Task: estimate the DFT-r2SCAN result for substitutional Hg on the Ga site (Hg_Ga) (site 1 of 2) in Cs₃GaP₂ (P2₁/c) (substituted fraction x = 1/8).
Answer: calculated largest Eg near the Fermi energy 1.029 eV and calculated energy gap between occupied and unoccupied states 0.000 eV

Q: What does HSE06@PBE give for the (010) surface of In2AlSb3 (Imm2) (6.8 Å film)?
A: The calculated lowest direct bandgap is 1.327 eV.

Q: What does DFT-HSE06 give for TiMoGe₂Si₂ (F222)?
A: The DOS near EF (about ±0.4 eV) is 0.242 states/eV per atom.

Q: What does LDA+U give for Sr₃V₂AsO₇ (Cm) (two widely spaced dopants) (remark: doubtful: the moment doesn't fit the electron count, so bands are partly filled on this k-mesh)?
A: The total magnetic moment per cell is 1.5 Bohr magnetons and the maximum atom-resolved spin moment is 0.324 Bohr magnetons.

Q: What does DFT (LDA) give for a (110) thin film of MnNi₂Al₃ (ca. 8 Å thick, outermost aluminum exchanged for zinc) (remark: doubtful)?
A: The spin polarization near the Fermi level is -12.22 %.

Q: What does DFT (LDA) give for a neutral S interstitial (Sᵢ) in K₂HSBr (P2₁/m) (relative to the pure elements, supercell of 40 atoms) (remark: doubtful: it includes the strain energy of another functional's geometry)?
A: The defect formation energy is 0.26 eV.

Task: estimate the DFT-r2SCAN result for NbIrCuAl(110) surface (F4̄3m) (t_film = 6.5 Å).
Answer: surface energy per unit area 2.08 J m⁻²

Task: estimate the rVV10 result for Co₂AsTe₂ (P6₃/mmc).
Answer: lowest optical-branch frequency at the BZ center (negative for an imaginary mode) 26.01 cm⁻¹

Q: What does DFT-PBEsol give for zirconium dibromide(101̄1) surface (R3̄) (t_film = 14.5 Å)?
A: The electron affinity (EA) is 4.31 eV.

Task: estimate the DFT (LDA) result for substitutional Rh on the Ti site (Rh_Ti) in TiCr₂ (Fd3̄m) (substituted fraction x = 1/8).
Answer: DOS near EF (about ±0.4 eV) 0.920 states/eV per atom

Task: estimate the DFT-r2SCAN result for the (001) surface of NiTi2O5 (Cmcm) (9.8 Å film).
Answer: maximum atom-resolved spin moment 1.645 Bohr magnetons

Task: estimate the r2SCAN-L result for cadmium pyrotantalate (C2/m) (remark: doubtful: it includes the strain energy of another functional's geometry).
Answer: ΔHf -2.36 eV/atom